Calculated properties

- monoclinic K₂CdNpSe₄ [P2/m, No. 10]: r2SCAN+rVV10 computed lowest direct bandgap 1.15 eV
- monoclinic AgSnO(PO₄) [C2/c, No. 15]: HSE06 hybrid DFT computed lowest direct bandgap 3.34 eV, computed band-gap energy (incl. SOC) 3.14 eV, computed minimum direct band gap with spin-orbit coupling 3.27 eV
- α-Tb₂S₃: HSE06 hybrid DFT (remark: 4f levels left out) computed lowest direct bandgap 1.51 eV
- LaMnCrO6 [P-31c]: HSE06 hybrid DFT computed lowest direct bandgap 2.15 eV
- C14H14O2Se2 [P-1]: HSE06 hybrid DFT computed lowest direct bandgap 3.41 eV, computed band-gap energy (incl. SOC) 3.37 eV
- monoclinic Rb₆BrF₅ [C2/m, No. 12]: HSE06 hybrid DFT computed lowest direct bandgap 6.31 eV, computed band-gap energy (incl. SOC) 6.19 eV, computed minimum direct band gap with spin-orbit coupling 6.19 eV
- trigonal Na₅Cr(PO₄)₂F₂ [P-3, No. 147]: HSE06 hybrid DFT computed lowest direct bandgap 5.27 eV
- triclinic Cs₂Co₃ScF₁₂ [P-1, No. 2]: HSE06 hybrid DFT computed lowest direct bandgap 1.42 eV